Simulation summary

Within ωB97M-V//ωB97X-D3(BJ) (ωB97X-V for some structures), the gas-phase reaction MoO2Br2 + Si(NH2)4 → MoO2(NH2)Br + SiBr(NH2)3 (second reactant: a molecular model of an amino group; surface modeled: silicon nitride) (remark: not checked against measurements; the saddle lies below the separated products; another of the model's groups binds in the highest saddle, which may lie too low; a lower saddle may exist) is found to have a singlet TS enthalpy relative to isolated reactants (T = 298 K) of -9.8 kJ/mol.
H3O⁺-mediated Ti–O bond hydrolysis in Ti(OH)3–OTi(OH)3 (TiO2 cluster model) in aqueous solution (3 further explicit waters, etchant at 1 mol/L, hydrolysis) was studied in ωB97M-V/C-PCM//B3LYP-D4 (remark: this method missed its lab check; the change with temperature is unreliable; the metal has fewer neighbors than in many solids, so may react far more easily than its film; the metal may hold too few waters; ωB97M-V's barriers on metals are below measured ones; forms with a further bridge, which can be much lower, were left out), where its log₁₀(k_TST/s⁻¹) per bond (80 °C, [etchant] = 1 M) equals 5.6 and its log₁₀(k_TST/s⁻¹) per bond (160 °C, [etchant] = 1 M) equals 6.9.